First-principles data

We ran r2SCAN+rVV10 on CuGe2Li4Zn [P-4m2] and found that its volume is 13.4 Å³/atom. We ran r2SCAN+rVV10 on Be3Te4Zn [P-43m] (temperature: 300) and found that its lattice thermal conductivity along c at 300 K by the Boltzmann equation in r2SCAN is 26.07 W/(m K). When LiMgO6TiW [R3] is calculated with r2SCAN+rVV10, the volume is 10.2 Å³/atom. We ran r²SCAN on La2O2Te [P-3m1] (temperature: 300) and found that its lattice thermal conductivity in its best direction at 300 K by the Boltzmann equation in r2SCAN is 8.99 W/(m K), its mean lattice thermal conductivity with one isotope of each element at 300 K by the Boltzmann equation in r2SCAN is 8.08 W/(m K), its share of the heat-carrying phonons' scattering that is by four-phonon collisions at 300 K by the Boltzmann equation in r2SCAN is 6.0 %, its free path beyond which half of the heat is carried at 300 K by the Boltzmann equation in r2SCAN is 34.8 nm, its lattice thermal conductivity along a at 300 K by the Boltzmann equation in r2SCAN is 7.44 W/(m K) and its lattice thermal conductivity along b at 300 K by the Boltzmann equation in r2SCAN is 7.44 W/(m K). When BaMgO6Te2 [Pa-3] is calculated with Meep, on r2SCAN with the gap of HSE06, the wire grid's extinction ratio at 193 nm is 16.8 dB and the wire grid's transmittance at 193 nm is 32 %. When F3O3Sb2 [Amm2] is calculated with r2SCAN+rVV10, the bulk modulus is 76 GPa. We ran r²SCAN on Ba4Hf3O12Ta [Im-3m] and found that its volume is 14.3 Å³/atom. When Al4Co2O9 [P-3] is calculated with r²SCAN, the volume is 8.5 Å³/atom. When La3CuAs2Te2 [Fdd2] is calculated with r²SCAN, the formation energy is -1.51 eV/atom. When GeSe4Zn2 [I-42m] (temperature: 900, bands: hse06, carriers: electrons, doping: 19) is calculated with perturbation theory (r2SCAN), the electronic permittivity, as AMSET was given it is 6.7. When As2SiZn [P-42c] is calculated with r2SCAN+rVV10, the formation energy is -0.24 eV/atom. As measured, As2SiZn (I-42d) has a formation enthalpy of -92.9 kJ/mol. We ran r²SCAN on AlAs2B [I-42d] and found that its volume is 17.9 Å³/atom. When AlSe4Zn3 [P-43m] is calculated with r²SCAN, the least plasma energy over polarisations is 3.55 eV, the ratio of the second-greatest to the greatest of the three principal plasma energies is 1, the share of sunlight that a flat surface absorbs is 62 %, the transmittance of daylight through a film 10 nm thick is 91 %, the plasmonic quality −ε1/ε2 at 633 nm is 0.00 and the reflectance at 633 nm is 7 %. We ran r²SCAN on F4MoTl [P21/c] and found that its formation energy is -2.40 eV/atom. We ran r²SCAN on the BiNi2O4 (210) surface [Fd-3m] and found that its surface energy is 0.76 J/m2. When CdZn3Se4 [Pmn21] is calculated with r2SCAN+rVV10, the magnetic moment is 0.00 μB/atom.